First-principles data

According to PBE, CsCl-type ZnAg has a bulk modulus of 92 GPa.
At the MACE-MPA-0 (machine-learned potential) level, GeSi<sub>7</sub>C<sub>7</sub>Sn [P3m1, trigonal] shows a bulk modulus of 160 GPa.
According to PBEsol, Li2AuGa [F-43m] has a bulk modulus of 70 GPa.
According to PET-OMat-S (machine-learned potential), zinc germanium nitride [R3m, rhombohedral] has a bulk modulus of 142 GPa.
According to LDA, Al<sub>2</sub>NP [P3m1, trigonal] has a bulk modulus of 123 GPa.
At the LDA level, InBSb<sub>2</sub> [R3m, rhombohedral] shows a bulk modulus of 58 GPa.
According to PET-OMAD-S (machine-learned potential), NbTiWSi<sub>6</sub> (niobium titanium tungsten silicide) [P2, monoclinic] has a bulk modulus of 170 GPa.
At the PET-MAD-S 1.6 (machine-learned potential) level, CaZn<sub>2</sub>PAs [P2/m, monoclinic] shows a bulk modulus of 58 GPa.
At the MACE-MPA-0 (machine-learned potential) level, Sn<sub>2</sub>PbSi (tin lead silicide) [R3m, rhombohedral] shows a bulk modulus of 39 GPa.
According to GFN1-xTB (tight binding), NbMoSe<sub>2</sub>S<sub>2</sub> [P-6m2, hexagonal] has a bulk modulus of 48 GPa.
At the PBEsol level, Ce<sub>2</sub>TiO<sub>6</sub> (cerium titanium oxide) [P-3m1, trigonal] shows a bulk modulus of 202 GPa.
At the PET-OMAD-S (machine-learned potential) level, TiSiC<sub>2</sub> [P3m1, trigonal] shows a bulk modulus of 181 GPa.